Calculated properties

Hf4ZrS9Se (P3m1), neutral S-on-Hf antisite (site 2 of 4), 45-atom cell; r2SCAN+D3(BJ); mean radial displacement of the defect's first coordination shell (positive outward) -0.015 Å; maximum change in position of a host atom 0.261 Å
Al3Ti8 (C2/m), neutral V_Al (next to 12 Ti), 33-atom host supercell, Al-rich regime; MACE-MPA-0 (machine-learned potential); ΔEf 3.26 eV
CsF3Na2 (Immm); DFT (LDA) (remark: doubtful); directionally averaged hole effective mass (harmonic mean) 2.476 m_0
MgPd2Zr (P4/mmm), (110) surface, 4.5 Å thin film; optB88-vdW; density of states within about 0.2 eV of the Fermi energy 0.594 states/eV per atom